Computed values

NaCuSe in P4/nmm
functional: GGA-PBEsol
C44: 21.67 GPa
polycrystalline Poisson's ratio ν (Hill average): 0.288
polycrystalline longitudinal sound velocity: 3.904 km/s
transverse acoustic velocity v_T in polycrystalline form: 2.129 km/s
elastic Debye temperature θ_D: 267.8 K